Compound, Symmetry, System, Theory, Strain-induced change in total energy [meV/atom], Half-trace of the in-plane stress tensor (compression negative) [GPa]
6H-SiC, P63mc, "+4.5% biaxial strain in the (0001) plane, other dimensions held", PET-OMAD-S+D3(BJ) (machine-learned potential), 69.74, 22.12